[DFT-PBE] Re₃B (Cmcm, No. 63), uniaxial strain ∥ [100]: -0.8%: average DOS within approximately ±0.2 eV of the Fermi level = 0.561 states/eV per atom, σ (uniaxial, tension positive) = -3.494 GPa